Calculated properties

| formula | space group | system | theory | remark | result |
|---|---|---|---|---|---|
| a-Ga-Zn-O (cation ratio Ga:Zn = 5:1) | - | O atom (bonded to 2 Ga and 1 Zn; 3.25 Å from the defect) at an O vacancy (charge +2; the missing O was bonded to 3 Ga; nearest metals Ga at 2.2 Å, Ga at 2.3 Å, Ga at 2.4 Å, Ga at 2.9 Å and Ga at 3.3 Å) | LAK on r²SCAN geometries | such values missed their lab check; a learned potential made the glass | oxygen-17 quadrupolar coupling C_Q 5.07 MHz |
| 3C-SiC(001)-2×1 with H on all other surface sites | - | reaction BH2* → BH* + H* (decomposition of an adsorbed fragment; the group's H moves to a surface Si atom that is bonded to its site) at the two atoms of one dimer (Si-BH2 and bare Si), 1.52 nm² cell | rev-vdW-DF2//r²SCAN+rVV10 | not checked against measurements; other bonds change too; the surface rearranged as it relaxed | energy of the products relative to the reactants -0.17 eV |
| thermal (non-plasma) ALD process for TiSi2 on Si-terminated C49-TiSi2(021), in the axis setting a < c < b, with sequential TiF4, SiHCl3 and H2 exposures | - | doses: 10 Pa for 2 s then 100 Pa for 10 s then 100 Pa for 10 s, with 5 s purges | a mean-field microkinetic model on r²SCAN+rVV10//rev-vdW-DF2 (worse than guessing on published processes) | this model missed its lab check; some by-products' volatility is assumed; a dose's limit may be the assumed depth at some temperatures; near this end, the outcome rests on a by-product's vapour pressure, which is very unsure | maximum ALD window temperature in a 50–400 °C scan 400 °C |
| hafnium silicate (HfSiO4) | I4_1/amd | nitrogen diffusing interstitially, path: the lowest for long-range travel, charge +3 | r²SCAN | not checked against measurements | barrier height for migration 2.42 eV; volume of migration, defined as +∂Em/∂p 1.9 Å³; rate of change of the diffusion barrier with equibiaxial tensile strain in the (001) plane 15 meV/%; minimum strain derivative of the migration barrier over orientations, uniaxial stress along [100] (tensile strain positive) -35 meV/%; (∂Em/∂ε)_max over orientations, uniaxial stress along [100], tension positive 50 meV/% |
| wurtzite aluminum nitride | - | zinc-oxygen pair (ZnAl–ON), charge +1, spin 1/2, about Cs symmetry, nucleus: Al with 4 N at 1.87 to 1.91 Å, 1.91 Å from the atom with the most spin | HSE | the isotropic part lacks core polarization | ²⁷Al principal hyperfine constant Aii (smallest in magnitude) -19.2 MHz; ²⁷Al principal hyperfine constant Aii (middle in magnitude) -23.1 MHz; ²⁷Al principal hyperfine constant Aii (largest in magnitude) -23.9 MHz |
| F⁻-induced rupture of the Si–Si bond in the model silicon cluster Si(SiH3)2F-SiH3 in water with NH4⁺ present | - | 3 further explicit waters, etchant at 1 mol/L, its parts already together, associative path | LC-ωPBE-D3(BJ)/SMD//B3LYP-D4 | this method missed its lab check | ΔG of the reactant complex vs. separated reactants (25 °C) 6.4 kJ/mol; G(TS1) − G(separated reactants) for Si–F formation at 25 °C 52.5 kJ/mol; ΔG for forming the first intermediate, an adduct, from the separate reactants at 25 °C 8.0 kJ/mol; free energy of intermediate 2, with the bond cleaved and a new group on the centre, relative to the isolated reactants at 25 °C 92.8 kJ/mol; TS3 free energy relative to the reactants at infinite separation (Si-O bond-forming step with H transfer, T = 25 °C) 94.9 kJ/mol; Gibbs free energy of the product complex relative to the separated reactants at 25 °C -69.4 kJ/mol |
| clean (10-10) surface of GaN | - | etch step Cl2(g) → Cl (on 1 Ga and 1 N) + Cl (on 1 Ga) (Cl2 breaking its Cl-Cl bond), 0.99 nm² cell | ωB97M-V//r²SCAN+rVV10 | not checked against measurements | ΔE_rxn for the same dissociation from isolated reactants to the lowest-energy product located (not necessarily the bonding shown in the equation) -3.26 eV |
| a-In-Ga-O (cation ratio In:Ga = 3:1) | - | H atom (neighbours Ga at 1.69 Å (which has 4 O), In at 2.01 Å (5 O); nearest O at 2.37 and 2.47 Å) at interstitial H (charge -1; as H on metal; nearest metals Ga at 1.7 Å, In at 2.0 Å, Ga at 2.6 Å, In at 3.6 Å and Ga at 3.7 Å) | LAK on r²SCAN geometries | such values missed their lab check, which had only other elements; a learned potential made the glass; usually not the lowest form at this charge | ²H QCC (C_Q) 0.051 MHz; ηQ 0.38 |